First-principles data

Within r²SCAN on r²SCAN+rVV10 geometries, Cl-substituted 2H-WS₂ (P63/mmc, 1.56% of S replaced, N_Cl = 5.7×10²⁰ cm⁻³) (bulk layered crystal, periodic array of neutral dopants, at the undoped r2SCAN+rVV10 lattice, site symmetry m, no spin-orbit coupling) (remark: not checked against measurements; another form is close in energy, and other methods may prefer it) is found to have a shift of the valence band edge on doping (aligned at the host's cores) of -0.013 eV, a spectral weight kept by the valence band edge of 99 %, a share of the valence band edge on Cl of 0.2 %, a spin splitting of the valence band edge (minority minus majority) of 0.015 eV, a shift of the conduction band edge on doping (aligned at the host's cores) of -0.033 eV and a spectral weight kept by the conduction band edge of 85 %.
S-doped InSb (F-43m, 9.0×10²⁰ cm⁻³, 6.25% of Sb sites substituted) (periodic array of neutral dopants, at the undoped r2SCAN+rVV10 lattice, no spin-orbit coupling) was studied in TASK on r²SCAN geometries (remark: the same calculation in HSE06 missed its lab check; the Fermi level is uncertain; the sampled k-points may miss some valleys), where its Fermi level above the valence band edge equals 1.380 eV and its rise of the absorption edge equals 1.074 eV.
gaseous InCl3(AsH3) (name: (arsine)trichloroindium) was studied in binary-encounter-Bethe (BEB) theory on Hartree-Fock orbitals with an ωB97M-V threshold (remark: this method missed its lab check), where its peak total electron-impact ionization cross section equals 17.2 Å².
Within DD-r²SCAN, B on Si's site next to C on N's site in beta-Si3N4 (P63/m) (on the N site with 3 Si neighbours at a mean 1.73 Å, net spin 1 μB at charge +1 and 0 μB at charge 0) (remark: other motions may carry the capture; from an extrapolated curve; such barriers missed their lab check, and real ones can be far lower) is found to have a Marcus capture barrier (electron capture at charge +1) of 1.37 eV.
Within DD-RSH-CAM, a sodium-for-gallium substitution (Na(Ga)) in rhombohedral ZnInGaO₄ (#160) (remark: the host's gap may be too wide) is found to have a transition level above valence band (0/-1) of 1.81 eV and a transition level below conduction band (0/-1) of 2.68 eV.
The (10-11) surface of LiNbO3 (R3c) (LiNbO3-type structure, 16.9 Å slab, relaxed in the 1×1 cell, a corrugated cut whose sides interlock by 0.60 Å, with O outermost on both sides, on one of the slab's two faces, for the Nb atom 1.31 Å below the outermost atom) was studied in DFT-r2SCAN (remark: may depend on the slab's thickness; the slab may have begun to change phase, so it may depend on the thickness), where its outward displacement from the bulk site equals -0.27 Å, its lateral displacement from the bulk site equals 1.35 Å, its Bader charge equals 2.74 e and its shortest Nb-O distance equals 1.788 Å.
the sixth transition state in the aqueous cleavage of the Si-N bond of Si(NH2)F2-NHSiH3 (a cluster model of silicon nitride) by water (helped by NH3) (3 further explicit waters, etchant at 1 mol/L, associative path; at this point: Si-N breaks) was studied in ωB97M-V/SMD//B3LYP-D4, where its Si-N Wiberg bond order (bond to the leaving group) equals 0.14, its intrinsic atomic orbital charge on the central Si equals 1.91 e and its intrinsic atomic orbital charge on the leaving N equals -0.99 e.
Decohesion between adjacent (100) planes in tetragonal SiO₂ (#136) (rutile-type structure, cut between atomic planes 0.47 Å apart, with O outermost on both sides) was studied in PBEsol on rescaled r²SCAN geometries (remark: not checked against measurements), where its relaxed work of separation (both faces together, in the 1×1 cell) equals 2.61 J/m², its rigid work of separation (both faces together, unrelaxed) equals 4.53 J/m² and its peak traction (in rigid separation, estimated at r2SCAN's peak opening) equals 41.1 GPa.
Within PBEsol ΔSCF on r²SCAN+rVV10 geometries, a surface Ta atom (bonded to 2 H and 10 Ta, and to 2 C of the adsorbate; 0.2 Å above the adsorbate-free surface's top heavy atom) beside reacted C2H4 (split into C2H2 (on Ta) and 2 × H (on Ta)) on bare (110)-oriented tantalum surface (coverage 0.81 per nm²) (remark: other products may be lower) is found to have a core-level Ta 4f7/2 binding energy (from the Fermi level, calibrated to one measured line) of 22.32 eV and a core-level Ta 4f7/2 binding-energy shift (relative to the substrate's own line) of 0.75 eV.
Within rev-vdW-DF2, the band of the in-plane vibration of H bonded to three Rh (the lower in wavenumber of 2 such; one mode per cell) at the reacting site before the step SiH3* → SiH2* + H* (earlier: SiH4 dissociates at its bond to H) on bare Rh(111) (1.0 nm² cell) (remark: such values missed their lab check in r2SCAN+rVV10; two H had left the Si atom beforehand, which the equation doesn't show) is found to have a harmonic wavenumber of 626 cm-1.
A Ga atom (with a share of the trapped electrons; neighbours O at 1.85, 1.87 and 1.90 Å; nearest metal In at 2.80 Å; 1.52 Å from the defect) at an O vacancy with one H 2.1 Å away (charge -1; as H on metal; the missing O was bonded to 2 In and 1 Ga; the metals nearest to the vacant site are Ga at 1.5 Å, In at 1.7 Å, In at 2.3 Å, Ga at 3.8 Å and In at 3.9 Å) in amorphous In-Ga-Zn-O (In:Ga:Zn = 2:1:1) was studied in HSE06 on r²SCAN geometries (remark: such values missed their lab check; a learned potential made the glass; metals trap two of the electrons, and in HSE06 such forms are almost never as stable as charge +1), where its quadrupole coupling C_Q of ⁷¹Ga equals -8.8 MHz and its field-gradient asymmetry η equals 0.76.
The reaction O-H* + O-Si(OH)3* → (O)2Si(OH)2* + H2O (condensation; following O-H* + SiCl4 → O-SiCl3* + HCl and then O-SiCl3* + H2O → O-SiCl2(OH)* + HCl and then O-SiCl2(OH)* + H2O → O-SiCl(OH)2* + HCl and then O-SiCl(OH)2* + H2O → O-Si(OH)3* + HCl; the grafted Si is bonded to one O of the surface) on hydroxylated α-Al₂O₃(0001) (15.3 bridging OH nm⁻²) (1.37 nm² cell) was studied in HSE06-D3(BJ)//r²SCAN+rVV10 (remark: not checked against measurements), where its activation barrier equals 1.38 eV, its reverse barrier (from the adsorbed products) equals 0.75 eV and its overall barrier (largest rise from any state to a later one, desorption included) equals 1.38 eV.
Within HSE06 on r²SCAN+rVV10 geometries, zinc blende Zn0.67Mg0.33O with uncompensated vacancies on 4.17% of the O sites (stress-free, one quasi-random Zn32Mg16O46 cell) (remark: not checked against measurements) is found to have an energy relative to the wurtzite phase of 33.1 meV per formula unit.
a ferroelectric o-phase (Pca21) Hf₀.₅Zr₀.₅O₂ (001) layer between two grounded Pt (110) contacts (8 cation planes thick, ordered alloy, fcc Pt strained to fit the film, abrupt single-domain model, polarization counted from cubic fluorite) was studied in PBEsol on r²SCAN+rVV10 geometries (remark: the same calculation in r2SCAN+rVV10 missed its lab check; the electrode is strained by up to 5.7%; an electrode reconstructed; includes any change in the interface's bonding), where its change in the electron barrier on polarization switching (pointing away from the electrode minus toward it) equals -0.80 eV.
Within PBEsol on HSE06 geometries, a silver-for-gallium substitution (Ag(Ga)) in beta-Ga₂O₃ (charge 0, spin 1, on the Ga site with 6 O at a mean 2.00 Å, about Cs symmetry, nucleus: O with 2 Ga at 1.81 to 1.82 Å and 1 Ag at 2.08 Å, 2.08 Å from the atom with the most spin) is found to have an isotropic ¹⁷O hyperfine coupling a of -43.3 MHz, an axial ¹⁷O hyperfine coupling b (A∥ = a + 2b) of -11.2 MHz, a quadrupole coupling eQVzz/h of ¹⁷O of 7.50 MHz and a net spin on the atom (in its Voronoi cell) of 0.140 electrons.
Within DFT-r2SCAN, an O atom (bonded to 2 In and 2 Ga; 3.28 Å from the defect) at interstitial H (charge +1; as a hydroxyl; nearest metals Ga at 2.5 Å, In at 2.6 Å, Ga at 2.7 Å, Ga at 2.8 Å and In at 3.2 Å) in a-In-Ga-O (cation ratio In:Ga = 1:2) (remark: such values missed their lab check; a learned potential made the glass) is found to have a quadrupole coupling C_Q of ¹⁷O of 3.18 MHz and a field-gradient asymmetry η of 0.79.